Calculated properties

Within B3LYP-D4/C-PCM with no outer waters, the monocation [Co(C2H7NO)(OH)(H2O)3]⁺ in water solution (octahedral, quartet, ligand bound by 1 alcohol OH and 1 amine N, protonated at coordinated alcohol O; ligand, in any protonation state: ethanolamine) is found to have a bond length d(Co–N) to the amine donor of 2.146 angstrom, a bond length from Co to the ligand's alcohol OH of 2.211 Å, a Co–OH distance of 1.955 angstrom, a shortest Co–O_w bond distance of 2.194 angstrom and a maximum Co–O(water) bond length of 2.211 angstrom.